{"compound": "CuIrTe4", "space_group": "P2/m", "system": "(10-1)-oriented surface", "method": "r2SCAN+rVV10", "work function φ [eV]": 5.1}